Calculated properties

According to HSE06, ordered Mg<sub>0.25</sub>Zn<sub>0.75</sub>Se in Cc, No. 9 has a density of 4.645 g/cm³, a mean distance to the nearest neighbour of 2.478 Å, a lattice constant a of 8.148 Å, a lattice constant b of 14.13 Å, a lattice constant c of 7.806 Å and a β of the conventional cell of 121.4 °.

At the LDA level, Ca2ZrTiO6 in P4/mmm shows a volume of 12 Å³ per atom.

When SiC (phase not stated) is measured, the formation enthalpy is -65.3 kJ/mol (298 K, marked uncertain). According to r2SCAN, wurtzite SiC (wurtzite input cell) has a formation energy of -0.4 eV per atom.

According to HSE06, RhCuZrMg in P-42m, No. 111 has a formation energy of -0.5 eV per atom.

According to WC, La<sub>5</sub>As<sub>4</sub>Bi in I4/mmm, No. 139 has a density of states within about 0.2 eV of the Fermi level of 0.092 states/eV per atom.

At the r2SCAN level, AlGa<sub>6</sub>BN<sub>4</sub>As<sub>4</sub> in P1, No. 1 shows a formation energy of -0.3 eV per atom.

At the HISS level, Co6AlGaSi4 in P6/mmm (remark: doubtful) shows a magnetic moment of 0.2 μB per atom.

According to r2SCAN, Al<sub>6</sub>CuNi<sub>2</sub>Pt<sub>3</sub> in Cmmm, No. 65 ((001)-plane biaxial strain: -2.25%) has a computed band gap of 0.0 eV.

According to PBEsol, NiBa<sub>3</sub>O<sub>4</sub> in R-3c, No. 167 ((0001)-plane biaxial strain: +1%) has a magnetic moment of 0.2 μB per atom.

According to LDA, ordered Sr<sub>0.5</sub>Ca<sub>0.5</sub>Te<sub>2</sub> in P4/nbm, No. 125 (remark: doubtful: it includes the strain energy of another functional's geometry) has a formation energy of -1.2 eV per atom.

At the HISS level, Cu<sub>3</sub>Y<sub>3</sub>CdMg<sub>2</sub> in Amm2, No. 38 ((001)-plane biaxial strain: -1.5%) shows a computed band gap of 0.0 eV.

At the rMS-RPBEl level, AgCo<sub>4</sub>Ti<sub>3</sub> in P3m1, No. 156 shows a magnetic moment of 0.7 μB per atom.